Calculated properties

Task: estimate the r²SCAN result for ZrV2C [Cmcm, orthorhombic].
Answer: near-Fermi-level density of states (DOS, window half-width ≈ 0.2 eV) 0.692 states/eV per atom